First-principles data

Calculations on the N_O defect in a-In-Zn-O (In/Zn = 1/2) (at an O site originally bonded to Zn at 2.00 Å, In at 2.08 Å, Zn at 2.09 Å, In at 2.09 Å) with HSE (remark: a learned potential made the glass; not checked against measurements, and a related check on crystals missed; a single hole may be bound too weakly; one site in one model; may include the glass's own relaxation; includes a lasting rearrangement of the glass) yield a donor ionization energy (+/0) of -0.33 eV and a trap level E_t − E_v (+/0) of 2.43 eV.